DFT results

* Ba3SiO (space group P63/mmc): HSE06 net magnetic moment 0.00 μB per atom